Compound, Space group, System, Theory, Average DOS within approximately ±0.2 eV of the Fermi level [states/eV per atom]
Ti2Se3, P21/m, "(010) surface, 8.8 Å film", r2SCAN+D3(BJ), 0.513